Simulation summary

| compound | space group | system | theory | remark | result |
|---|---|---|---|---|---|
| KC2N3 | R3, rhombohedral | - | r2SCAN | - | crystal density 2.22 g/cc; signed distance to the hull of all other phases (positive above) 49 meV per atom; cohesion energy 5.28 eV/atom |
| Mo3LiSe3 | P-3, trigonal | - | r2SCANh | - | V/N 21.2 Å³ per atom |
| Ra2AcAgCu2O7 | Pmmm | compare: unasked | PBE | - | equilibrium volume V_0 (GGA-PBE) 15.57 Å³ per atom; energy of formation calculated with the PBE functional -1.625 eV/atom; PBE maximum on-site magnetic moment 0.00 μ_B |
| NaCu3S3 | P3m1 | no spin | r2SCAN | - | V/N 17.6 Å³ per atom |
| Ba2BC2N2(CN) | Imm2 | - | r2SCAN | - | E_form -0.39 eV/atom |
| CmB2C2 | P4/mbm, tetragonal | - | r2SCAN | - | V/N 10.7 Å³ per atom |
| RaNa2Sb2 | I4/mmm, tetragonal | - | Slack's formula on r2SCAN+rVV10's elastic constants | - | phonon thermal conductivity at T = 300 K (Slack model) 5.4 W m⁻¹ K⁻¹ |
| tetragonal spinel Rh2CuO4 | - | double counting: following, kelvin: 600 | PBEsol+DMFT at 600 K | - | spectral weight on magnetic ions normalised to the total at the poorer edge of the DMFT energy gap, assigned 0 if there is no gap or a broad band sets it 0.0 % |
| LuTmO3 | R32, rhombohedral | - | HSE06 | 4f levels left out | calculated direct band gap 5.94 eV |
| FeCoCsO4 | I-4, tetragonal | - | r2SCAN+U | - | crystal density 3.73 g/cc; signed distance to the hull of all other phases (positive above) 68 meV per atom |
| Na2TiO3 | Cmc21 | - | r2SCAN | - | magnetization M 0.00 Bohr magnetons per atom |
| PdF4 | R3 | - | HSE06 | - | calculated band gap 2.96 eV |